## three-coordinated Si defect (2 × Si, 1 × O neighbors) near the interface of Si(001) with a SiO2/HfO2 stack, SiO2 next to the Si, 0.6 Å into the Si from interface 1, the upper (001) face of Si against SiO2, total charge 0, reaction: Si-H + HCl → Si-Cl + H2
HSE results
remark: one path at one site in one model; the products have a lower arrangement; not checked against measurements
energy of the reaction end point, taking the isolated charge-neutral passivated site plus HCl(g) as zero: 0.29 eV